Relaxed structures from a DFT study of Cu substituting for Si at the coincidence interface of Si-terminated NiSi2(111) with N-terminated TiN(111)

They can include metastable forms and reference structures, such as a clean host or a free molecule. Learned potentials proposed many of the starting structures, and made any amorphous part.

A periodic cell (CuN48Ni36Si71Ti36), relaxed in r2SCAN with the first 45 atoms held:
192
Lattice="9.52 3.2978 0 -7.616 6.5957 0 -0.0159 -0.3525 24.9285" pbc="T T T"
Ti 0.306 1.656 19.233
Ti 2.287 3.661 19.218
Ti -0.454 4.377 19.205
Ti -3.348 4.911 19.335
Ti -6.318 5.461 19.349
Ti 3.211 0.944 19.36
Ti -2.504 2.222 19.355
Ti 8.033 2.756 19.421
Ti 5.094 3.204 19.421
Ti 4.212 5.913 19.357
Ti 1.45 6.527 19.365
Ti -1.447 7.036 19.392
N 1.895 2.041 20.399
N -0.888 2.814 20.391
N 1.159 4.834 20.39
N 4.813 1.485 20.456
N 6.697 3.858 20.46
N -1.688 5.34 20.525
N 0.177 7.631 20.457
N 0.099 0.089 20.561
N -3.789 3.319 20.61
N 3.753 4.257 20.557
N -4.71 5.871 20.609
N 3.059 7.093 20.62
Si -4.98 4.329 21.495
Si 1.004 1.163 21.707
Si -1.187 4.036 21.697
Si 2.369 4.491 21.696
Si 6.536 4.207 22.139
Si 0.58 7.601 22.135
Si -3.011 7.752 22.138
Ni -3.132 3.182 22.677
Ni -4.908 6.486 22.681
Ni 2.627 6.594 22.68
Ni 0.74 3.223 22.897
Ni 8.427 3.162 22.915
Ni 4.562 3.312 22.918
Ni -1.251 6.493 22.939
Si -1.142 2.089 23.432
Si 2.664 2.154 23.442
Si 0.696 5.419 23.445
Si 6.453 2.124 23.494
Si -3.08 5.336 23.52
Si 4.481 5.473 23.521
Si 2.723 8.744 23.526
Si -3.084 3.563 0.058
Si -4.923 6.845 0.06
Si 2.67 6.913 0.062
Si 0.761 3.57 0.18
Si 4.539 3.624 0.199
Si 8.428 3.578 0.195
Si -1.171 6.821 0.212
Ni 2.676 2.43 0.911
Ni -1.184 2.485 0.905
Ni 6.469 2.475 0.904
Ni 0.792 5.796 0.907
Ni -3.076 5.73 0.967
Ni 4.547 5.819 0.961
Ni 2.707 9.076 0.96
Si 0.749 1.388 1.674
Si -1.134 4.673 1.666
Si 2.664 4.657 1.662
Si 6.453 4.681 1.679
Si -3.049 7.946 1.69
Si 0.777 7.98 1.673
Si -4.96 4.678 1.755
Si -1.157 2.474 3.24
Si 2.673 2.46 3.247
Si 0.773 5.769 3.236
Si 6.474 2.471 3.252
Si -3.071 5.757 3.28
Si 4.576 5.801 3.271
Si 2.674 9.077 3.27
Ni 0.746 1.393 3.999
Ni -1.134 4.673 3.981
Ni 2.684 4.659 3.975
Ni 6.474 4.671 4.004
Ni -3.046 7.959 4.023
Ni 0.765 7.963 3.991
Ni -4.97 4.69 4.093
Si -3.035 3.569 4.789
Si 0.762 3.582 4.782
Si 4.595 3.576 4.799
Si 8.374 3.575 4.786
Si -1.135 6.848 4.794
Si -4.989 6.905 4.849
Si 2.652 6.852 4.816
Si 2.696 4.667 6.327
Si 0.75 7.924 6.344
Si 0.663 1.435 6.445
Si -1.138 4.603 6.401
Si -4.99 4.715 6.416
Si 6.545 4.702 6.425
Si -3.05 7.971 6.368
Ni 8.36 3.487 7.038
Ni -3.1 3.617 7.034
Ni 0.821 3.634 7.031
Ni 4.615 3.567 7.077
Ni -1.149 6.833 7.051
Ni 2.645 6.821 7.111
Ni -4.997 6.933 7.15
Si 6.467 2.409 7.93
Si 2.698 2.551 7.927
Si 4.572 5.747 7.884
Si -3.042 5.828 7.882
Si 2.626 9.029 7.9
Si 0.689 5.775 8.027
Ni -1.126 2.466 8.329
Si 0.711 3.581 9.316
Si -3.014 3.682 9.294
Si 8.306 3.587 9.364
Si 4.634 3.587 9.517
Si 2.583 6.703 9.506
Cu -1.162 6.811 9.544
Si -5.164 7.102 9.545
Ni -3.28 5.928 10.116
Ni 0.462 1.531 10.205
Ni 6.514 2.509 10.178
Ni 2.687 2.746 10.217
Ni 4.674 5.76 10.159
Ni 2.49 8.914 10.172
Ni 0.759 5.59 10.33
Si -4.992 4.666 10.473
Si -1.402 2.677 10.757
Si 4.654 1.495 11.196
Si -1.445 5.079 11.301
Si 0.42 7.717 11.261
Si 6.488 4.338 11.42
Si 2.312 3.792 12.207
Si 0.417 1.587 12.327
Si -6.221 5.452 12.332
Si 4.301 6.028 12.294
N 4.774 1.566 12.995
N -1.769 5.34 13.034
N 0.189 7.655 13.036
N 0.237 -0.009 13.149
N 1.905 2.225 13.14
N 6.69 3.85 13.125
N 3.771 4.453 13.078
N 3.073 7.134 13.113
N -0.763 2.552 13.239
N 1.157 4.796 13.156
N -3.844 3.178 13.271
N -4.804 5.962 13.257
Ti -0.19 5.96 14.14
Ti -3.091 6.494 14.124
Ti 6.421 2.087 14.177
Ti -2.159 3.715 14.207
Ti 3.628 2.634 14.338
Ti -1.275 0.981 14.364
Ti 0.686 3.279 14.443
Ti 5.471 4.813 14.41
Ti 1.615 8.18 14.383
Ti 1.731 0.526 14.527
Ti -4.944 4.354 14.512
Ti 2.591 5.478 14.46
N -0.573 4.353 15.532
N -1.489 7.061 15.459
N 3.329 1.016 15.58
N 0.38 1.577 15.628
N -2.476 2.112 15.581
N 7.985 2.665 15.574
N 5.164 3.18 15.575
N 2.328 3.776 15.602
N -3.354 4.876 15.557
N 1.325 6.558 15.579
N -6.277 5.445 15.653
N 4.199 5.968 15.657
Ti -1.82 5.432 16.744
Ti 4.845 1.558 16.817
Ti 2.011 2.132 16.838
Ti -0.882 2.666 16.813
Ti -3.738 3.209 16.85
Ti 1.035 4.914 16.806
Ti -4.631 5.974 16.85
Ti 0.105 7.637 16.822
Ti 0.083 -0.076 16.865
Ti 6.722 3.754 16.852
Ti 3.897 4.334 16.858
Ti 2.946 7.108 16.882
N 0.712 3.237 17.989
N -2.139 3.811 18.035
N 1.661 0.471 18.061
N -1.248 1.039 18.077
N 6.432 2.121 18.136
N 3.61 2.622 18.078
N -4.984 4.333 18.106
N 5.47 4.854 18.112
N 2.642 5.426 18.061
N -0.206 6.021 18.056
N -3.049 6.523 18.09
N 1.653 8.195 18.113

A periodic cell (CuN48Ni36Si71Ti36), relaxed in r2SCAN with the first 45 atoms held:
192
Lattice="9.52 3.2978 0 -7.616 6.5957 0 -0.0159 -0.3525 24.9285" pbc="T T T"
Ti 0.306 1.656 19.233
Ti 2.287 3.661 19.218
Ti -0.454 4.377 19.205
Ti -3.348 4.911 19.335
Ti -6.318 5.461 19.349
Ti 3.211 0.944 19.36
Ti -2.504 2.222 19.355
Ti 8.033 2.756 19.421
Ti 5.094 3.204 19.421
Ti 4.212 5.913 19.357
Ti 1.45 6.527 19.365
Ti -1.447 7.036 19.392
N 1.895 2.041 20.399
N -0.888 2.814 20.391
N 1.159 4.834 20.39
N 4.813 1.485 20.456
N 6.697 3.858 20.46
N -1.688 5.34 20.525
N 0.177 7.631 20.457
N 0.099 0.089 20.561
N -3.789 3.319 20.61
N 3.753 4.257 20.557
N -4.71 5.871 20.609
N 3.059 7.093 20.62
Si -4.98 4.329 21.495
Si 1.004 1.163 21.707
Si -1.187 4.036 21.697
Si 2.369 4.491 21.696
Si 6.536 4.207 22.139
Si 0.58 7.601 22.135
Si -3.011 7.752 22.138
Ni -3.132 3.182 22.677
Ni -4.908 6.486 22.681
Ni 2.627 6.594 22.68
Ni 0.74 3.223 22.897
Ni 8.427 3.162 22.915
Ni 4.562 3.312 22.918
Ni -1.251 6.493 22.939
Si -1.142 2.089 23.432
Si 2.664 2.154 23.442
Si 0.696 5.419 23.445
Si 6.453 2.124 23.494
Si -3.08 5.336 23.52
Si 4.481 5.473 23.521
Si 2.723 8.744 23.526
Si -3.102 3.569 0.059
Si -4.938 6.851 0.063
Si 2.656 6.914 0.062
Si 0.745 3.576 0.182
Si 4.524 3.624 0.197
Si 8.413 3.587 0.193
Si -1.184 6.828 0.213
Ni 2.66 2.436 0.916
Ni -1.208 2.496 0.906
Ni 6.458 2.484 0.902
Ni 0.777 5.803 0.914
Ni -3.092 5.74 0.968
Ni 4.53 5.813 0.957
Ni 2.686 9.079 0.958
Si 0.726 1.396 1.66
Si -4.978 4.677 1.733
Si -1.15 4.683 1.673
Si 2.646 4.664 1.671
Si 6.433 4.686 1.687
Si -3.058 7.958 1.689
Si 0.756 7.986 1.681
Si -1.193 2.492 3.241
Si 0.743 5.779 3.246
Si 2.65 2.47 3.25
Si 6.455 2.484 3.252
Si -3.097 5.77 3.279
Si 4.543 5.797 3.268
Si 2.638 9.083 3.264
Ni 0.706 1.405 3.971
Ni -1.165 4.691 3.995
Ni 2.65 4.667 3.993
Ni 6.439 4.68 4.021
Ni -3.053 7.976 4.021
Ni 0.733 7.972 4.008
Ni -5.004 4.683 4.055
Si -3.074 3.586 4.782
Si 0.726 3.582 4.784
Si 4.557 3.586 4.823
Si 8.346 3.589 4.79
Si -5.016 6.909 4.765
Si -1.164 6.859 4.83
Si 2.624 6.865 4.822
Si 0.629 1.443 6.414
Si -1.19 4.627 6.412
Si -5.045 4.714 6.379
Si 2.649 4.668 6.354
Si 6.497 4.725 6.439
Si 0.711 7.948 6.364
Si -3.088 7.992 6.371
Ni 8.324 3.505 7.048
Ni -3.152 3.638 7.025
Ni 0.767 3.632 7.035
Ni -5.034 6.931 6.989
Ni 4.543 3.581 7.117
Ni -1.186 6.851 7.136
Ni 2.602 6.855 7.121
Si 6.414 2.471 7.899
Si -3.167 5.848 7.862
Si 4.525 5.774 7.885
Si 2.606 2.472 7.995
Si 0.701 5.766 7.956
Si 2.641 9.107 7.963
Ni -1.188 2.473 8.32
Si 0.648 3.621 9.335
Si -3.036 3.691 9.286
Si 8.259 3.567 9.369
Cu -5.119 7.019 9.431
Si 2.522 6.726 9.526
Si -1.19 6.897 9.547
Si 4.572 3.626 9.567
Ni 4.613 5.847 10.146
Ni -3.094 5.907 10.111
Ni 0.401 1.552 10.156
Ni 6.449 2.453 10.15
Ni 0.578 5.688 10.247
Ni 2.394 8.905 10.236
Ni 2.622 2.775 10.278
Si -5.001 4.803 10.401
Si -1.457 2.64 10.735
Si 4.509 1.485 11.196
Si -1.426 4.994 11.342
Si 0.51 7.795 11.266
Si 6.484 4.283 11.422
Si 2.312 3.8 12.23
Si 0.449 1.58 12.292
Si -6.211 5.454 12.335
Si 4.299 6.029 12.29
N 4.764 1.566 12.993
N -1.76 5.331 13.048
N 0.2 7.665 13.034
N 0.252 -0.005 13.143
N 1.917 2.22 13.146
N 6.694 3.838 13.123
N 3.778 4.455 13.081
N 3.083 7.137 13.112
N -0.745 2.54 13.211
N 1.163 4.796 13.168
N -3.838 3.172 13.265
N -4.792 5.957 13.259
Ti -0.179 5.963 14.145
Ti -3.08 6.489 14.125
Ti 6.426 2.079 14.172
Ti -2.152 3.707 14.212
Ti 3.634 2.629 14.342
Ti -1.263 0.983 14.353
Ti 0.687 3.272 14.441
Ti 5.477 4.811 14.407
Ti 1.624 8.182 14.387
Ti 1.738 0.524 14.525
Ti -4.933 4.349 14.51
Ti 2.599 5.476 14.467
N -0.568 4.35 15.532
N -1.485 7.059 15.458
N 3.334 1.013 15.584
N 0.385 1.574 15.626
N -2.469 2.109 15.577
N 7.99 2.664 15.57
N 5.169 3.179 15.575
N 2.331 3.774 15.602
N -3.349 4.874 15.56
N 1.331 6.558 15.58
N -6.269 5.442 15.652
N 4.205 5.966 15.658
Ti -1.816 5.43 16.741
Ti 4.851 1.558 16.82
Ti 2.014 2.132 16.84
Ti -0.878 2.662 16.81
Ti -3.732 3.206 16.849
Ti 6.728 3.753 16.848
Ti 1.038 4.912 16.805
Ti -4.628 5.972 16.85
Ti 0.108 7.636 16.821
Ti 0.088 -0.076 16.863
Ti 3.901 4.333 16.86
Ti 2.948 7.107 16.881
N 0.713 3.237 17.989
N -2.136 3.809 18.034
N 1.664 0.469 18.061
N -1.245 1.038 18.076
N 6.435 2.12 18.135
N 3.612 2.621 18.078
N -4.98 4.331 18.104
N 5.472 4.852 18.111
N 2.643 5.425 18.062
N -0.204 6.021 18.056
N -3.046 6.521 18.09
N 1.655 8.195 18.112

A periodic cell (CuN48Ni36Si71Ti36), relaxed in r2SCAN with the first 45 atoms held:
192
Lattice="9.52 3.2978 0 -7.616 6.5957 0 -0.0159 -0.3525 24.9285" pbc="T T T"
Ti 0.306 1.656 19.233
Ti 2.287 3.661 19.218
Ti -0.454 4.377 19.205
Ti -3.348 4.911 19.335
Ti -6.318 5.461 19.349
Ti 3.211 0.944 19.36
Ti -2.504 2.222 19.355
Ti 8.033 2.756 19.421
Ti 5.094 3.204 19.421
Ti 4.212 5.913 19.357
Ti 1.45 6.527 19.365
Ti -1.447 7.036 19.392
N 1.895 2.041 20.399
N -0.888 2.814 20.391
N 1.159 4.834 20.39
N 4.813 1.485 20.456
N 6.697 3.858 20.46
N -1.688 5.34 20.525
N 0.177 7.631 20.457
N 0.099 0.089 20.561
N -3.789 3.319 20.61
N 3.753 4.257 20.557
N -4.71 5.871 20.609
N 3.059 7.093 20.62
Si -4.98 4.329 21.495
Si 1.004 1.163 21.707
Si -1.187 4.036 21.697
Si 2.369 4.491 21.696
Si 6.536 4.207 22.139
Si 0.58 7.601 22.135
Si -3.011 7.752 22.138
Ni -3.132 3.182 22.677
Ni -4.908 6.486 22.681
Ni 2.627 6.594 22.68
Ni 0.74 3.223 22.897
Ni 8.427 3.162 22.915
Ni 4.562 3.312 22.918
Ni -1.251 6.493 22.939
Si -1.142 2.089 23.432
Si 2.664 2.154 23.442
Si 0.696 5.419 23.445
Si 6.453 2.124 23.494
Si -3.08 5.336 23.52
Si 4.481 5.473 23.521
Si 2.723 8.744 23.526
Si -3.098 3.575 0.059
Si -4.936 6.855 0.06
Si 2.654 6.924 0.061
Si 0.747 3.584 0.18
Si 4.524 3.636 0.197
Si 8.412 3.594 0.194
Si -1.186 6.836 0.212
Ni 2.661 2.44 0.909
Ni -1.2 2.503 0.906
Ni 6.453 2.492 0.904
Ni 0.774 5.81 0.909
Ni -3.089 5.745 0.969
Ni 4.529 5.832 0.957
Ni 2.687 9.09 0.961
Si 0.731 1.404 1.669
Si -4.978 4.695 1.744
Si -1.151 4.691 1.672
Si 2.645 4.67 1.654
Si 6.434 4.7 1.673
Si -3.063 7.963 1.689
Si 0.756 7.996 1.672
Si -1.187 2.504 3.24
Si 2.644 2.478 3.243
Si 6.444 2.5 3.25
Si 0.739 5.792 3.237
Si -3.099 5.784 3.281
Si 4.54 5.825 3.265
Si 2.639 9.1 3.268
Ni 0.711 1.417 3.99
Ni -1.165 4.701 3.997
Ni 2.647 4.676 3.962
Ni 6.438 4.706 3.995
Ni -3.069 7.985 4.025
Ni 0.727 7.986 3.993
Ni -5.002 4.717 4.079
Si -3.073 3.6 4.786
Si 0.729 3.6 4.781
Si 4.561 3.608 4.789
Si 8.336 3.608 4.768
Si -5.022 6.936 4.826
Si -1.169 6.873 4.81
Si 2.62 6.872 4.788
Si 2.655 4.691 6.312
Si 0.704 7.962 6.341
Si 0.615 1.47 6.439
Si -1.187 4.638 6.415
Si -5.047 4.752 6.396
Si 6.495 4.763 6.416
Si -3.095 8.013 6.368
Ni 8.304 3.53 7.016
Ni -3.161 3.669 7.037
Ni 0.777 3.662 7.033
Ni 4.567 3.614 7.068
Ni -1.192 6.876 7.107
Ni 2.603 6.853 7.075
Ni -5.046 6.981 7.118
Si -3.135 5.865 7.849
Si 2.581 9.068 7.847
Si 6.418 2.493 7.894
Si 2.648 2.589 7.939
Si 0.695 5.793 7.941
Si 4.517 5.788 7.892
Ni -1.182 2.504 8.315
Si -3.095 3.721 9.308
Si 0.659 3.646 9.35
Si 8.259 3.611 9.351
Si 4.582 3.641 9.519
Si 2.504 6.773 9.509
Si -1.249 6.925 9.523
Si -5.18 7.118 9.544
Ni -3.214 5.977 10.085
Ni 2.448 8.98 10.053
Ni 0.412 1.58 10.195
Ni 6.452 2.479 10.151
Ni 2.654 2.752 10.229
Ni 0.534 5.739 10.221
Ni 4.59 5.829 10.164
Si -5.043 4.759 10.538
Si -1.469 2.676 10.722
Si 4.553 1.539 11.229
Si 0.518 7.825 11.245
Si -1.488 5.041 11.336
Si 6.474 4.306 11.432
Si 2.304 3.751 12.229
Cu -6.233 5.507 12.246
Si 0.377 1.58 12.329
Si 4.25 5.995 12.322
N 4.787 1.581 13.019
N 0.198 7.664 13.011
N 1.891 2.203 13.148
N 6.686 3.848 13.133
N 3.778 4.39 13.098
N -1.752 5.343 13.06
N 0.129 0.079 13.22
N 1.159 4.767 13.172
N 3.057 6.979 13.216
N -0.781 2.586 13.251
N -3.846 3.16 13.253
N -4.673 5.987 13.35
Ti -0.154 5.957 14.136
Ti -3.054 6.497 14.144
Ti 6.448 2.092 14.177
Ti -2.165 3.713 14.216
Ti 1.687 8.186 14.278
Ti 1.747 0.477 14.432
Ti -1.269 0.991 14.374
Ti 3.629 2.628 14.36
Ti -4.955 4.376 14.434
Ti 5.468 4.812 14.42
Ti 0.679 3.259 14.465
Ti 2.598 5.449 14.475
N -0.569 4.353 15.542
N -1.471 7.063 15.477
N 3.317 1.017 15.597
N 0.393 1.574 15.64
N -2.478 2.119 15.592
N 8.006 2.655 15.553
N 5.171 3.173 15.583
N 2.332 3.753 15.62
N -3.358 4.863 15.57
N -6.264 5.439 15.624
N 1.339 6.564 15.559
N 4.209 5.963 15.669
Ti 0.085 -0.079 16.845
Ti 4.862 1.555 16.834
Ti -0.892 2.673 16.827
Ti 1.039 4.903 16.813
Ti -1.806 5.438 16.756
Ti -4.63 5.968 16.844
Ti 0.116 7.637 16.822
Ti 2.009 2.128 16.85
Ti -3.736 3.202 16.861
Ti 6.719 3.76 16.857
Ti 3.898 4.311 16.877
Ti 2.947 7.103 16.864
N 0.711 3.231 17.992
N -2.144 3.813 18.038
N 1.659 0.462 18.058
N -1.244 1.037 18.076
N 6.441 2.119 18.135
N 3.609 2.61 18.082
N -4.987 4.332 18.103
N 5.47 4.854 18.115
N 2.644 5.424 18.062
N -0.197 6.023 18.056
N -3.048 6.52 18.091
N 1.664 8.195 18.108

A slab (CuN48Ni36Si71Ti36), relaxed in r2SCAN with the first 45 atoms held:
192
Lattice="9.52 3.2978 0 -7.616 6.5957 0 0 0 37.05" pbc="T T F"
Ti 0.306 1.656 12.431
Ti 2.287 3.661 12.417
Ti -0.454 4.377 12.404
Ti -3.348 4.911 12.533
Ti 3.202 8.759 12.548
Ti -2.504 2.222 12.554
Ti 5.094 3.204 12.62
Ti 4.212 5.913 12.556
Ti 1.45 6.527 12.563
Ti -1.447 7.036 12.591
Ti -4.405 7.54 12.559
Ti 0.417 9.352 12.62
N 1.895 2.041 13.598
N -0.888 2.814 13.59
N 1.159 4.834 13.589
N 6.697 3.858 13.659
N -1.688 5.34 13.724
N 0.177 7.631 13.656
N -2.803 8.081 13.655
N 0.099 0.089 13.759
N -3.789 3.319 13.809
N 3.753 4.257 13.755
N -4.71 5.871 13.808
N 3.059 7.093 13.819
Si -4.98 4.329 14.694
Si 1.004 1.163 14.906
Si -1.187 4.036 14.895
Si 2.369 4.491 14.895
Si 6.536 4.207 15.338
Si 0.58 7.601 15.334
Si -3.011 7.752 15.336
Ni -3.132 3.182 15.876
Ni -4.908 6.486 15.88
Ni 2.627 6.594 15.879
Ni 0.74 3.223 16.095
Ni 8.427 3.162 16.114
Ni 4.562 3.312 16.117
Ni -1.251 6.493 16.138
Si -1.142 2.089 16.631
Si 2.664 2.154 16.641
Si 0.696 5.419 16.644
Si -3.08 5.336 16.718
Si 4.481 5.473 16.72
Si -1.163 8.72 16.693
Si 2.723 8.744 16.725
N 1.996 2.125 6.501
N -0.874 2.677 6.5
N -3.728 3.229 6.518
N 6.744 3.775 6.528
N 3.9 4.328 6.516
N 1.041 4.887 6.5
N -1.82 5.434 6.511
N -4.672 5.974 6.518
N 2.944 7.082 6.52
N 0.085 7.636 6.526
N -2.762 8.176 6.526
N 1.986 9.821 6.516
Ti -1.184 1.029 7.33
Ti 3.578 2.682 7.33
Ti 0.721 3.23 7.297
Ti -2.134 3.782 7.318
Ti -4.992 4.33 7.335
Ti 5.485 4.878 7.342
Ti 2.626 5.426 7.322
Ti -0.233 5.98 7.325
Ti -3.09 6.533 7.337
Ti -5.947 7.078 7.322
Ti 1.67 8.173 7.342
Ti -1.183 8.726 7.362
N 0.393 1.575 8.839
N 2.318 3.772 8.839
N -0.547 4.34 8.835
N 5.162 3.218 8.886
N -3.403 4.881 8.879
N -6.265 5.43 8.883
N 7.048 5.429 8.867
N 4.211 5.973 8.883
N 1.366 6.543 8.866
N -1.489 7.083 8.881
N -4.349 7.61 8.865
N 0.394 9.285 8.886
Ti 1.992 2.112 9.978
Ti -0.881 2.685 9.973
Ti 3.898 4.327 10.013
Ti 1.054 4.89 9.973
Ti -1.818 5.434 9.998
Ti -4.673 5.966 10.036
Ti -7.534 6.525 10.014
Ti 5.785 6.53 10.035
Ti 2.951 7.086 10.042
Ti 6.732 3.783 10.066
Ti 0.102 7.642 10.061
Ti -2.767 8.16 10.06
N 0.719 3.228 11.178
N -2.138 3.797 11.239
N 2.64 5.42 11.249
N -5.958 7.066 11.249
N 3.586 2.629 11.268
N -4.992 4.328 11.297
N 8.289 4.347 11.269
N 5.463 4.866 11.301
N -0.192 6.013 11.258
N -3.068 6.52 11.29
N 1.669 8.198 11.3
N -1.183 8.73 11.346
Si -3.103 3.207 18.184
Si -4.94 6.486 18.189
Si 2.655 6.559 18.192
Si 0.745 3.219 18.309
Si 8.415 3.229 18.322
Si 4.519 3.265 18.324
Si -1.183 6.472 18.338
Ni -1.2 2.14 19.037
Ni 2.655 2.069 19.036
Ni 0.777 5.448 19.039
Ni -1.16 8.727 19.019
Ni -3.085 5.374 19.086
Ni 4.529 5.455 19.088
Ni 2.686 8.724 19.101
Si 0.727 1.038 19.811
Si -1.145 4.325 19.806
Si 2.642 4.299 19.788
Si 6.441 4.332 19.811
Si -3.056 7.595 19.798
Si 0.751 7.632 19.808
Si -4.971 4.32 19.86
Si -1.174 2.134 21.376
Si 2.65 2.098 21.368
Si -3.076 5.4 21.393
Si 0.752 5.42 21.368
Si 4.554 5.434 21.394
Si -1.159 8.727 21.365
Si 2.647 8.724 21.407
Ni 0.719 1.044 22.148
Ni -1.143 4.333 22.135
Ni 2.652 4.289 22.104
Ni 6.459 4.327 22.148
Ni -3.044 7.606 22.114
Ni 0.723 7.62 22.139
Ni -4.978 4.322 22.183
Si -3.043 3.225 22.931
Si 4.576 3.215 22.905
Si 8.353 3.228 22.945
Si -4.985 6.548 22.897
Si 2.629 6.498 22.882
Si 0.731 3.227 22.958
Si -1.166 6.497 22.963
Si 2.661 4.299 24.447
Si -4.991 4.345 24.483
Si -3.056 7.622 24.452
Si 0.702 7.579 24.481
Si 0.64 1.092 24.582
Si -1.154 4.259 24.564
Si 6.549 4.365 24.561
Ni 8.354 3.127 25.227
Ni 4.59 3.212 25.181
Ni -3.106 3.273 25.195
Ni 2.611 6.483 25.152
Ni -4.982 6.582 25.157
Ni 0.792 3.284 25.257
Ni -1.206 6.498 25.278
Si 4.539 5.42 25.908
Si 2.674 8.676 25.941
Si 2.664 2.169 26.009
Si -3.124 5.432 26.06
Si 0.718 5.437 26.069
Si -1.173 8.708 26.053
Ni -1.154 2.08 26.552
Si -5.04 6.616 27.448
Si -3.022 3.204 27.518
Si 4.554 3.214 27.537
Si 2.606 6.441 27.529
Si 0.67 3.172 27.645
Si 8.414 3.172 27.562
Si -1.216 6.574 27.653
Ni 4.558 5.42 28.102
Ni 2.759 8.548 28.162
Ni 2.696 2.189 28.275
Ni -3.124 5.419 28.355
Ni 0.684 5.432 28.369
Ni -1.163 8.766 28.358
Ni 0.536 1.032 28.641
Si -1.325 2.081 29.052
Si -1.209 4.441 29.122
Si 2.663 4.375 29.103
Si -3.08 7.676 29.093
Si 0.794 7.683 29.137
Si 4.581 7.434 29.239
Si 6.125 4.249 29.379
Cu -5.054 6.436 29.767
Si 2.156 9.364 30.314
Si 4.347 5.359 30.546
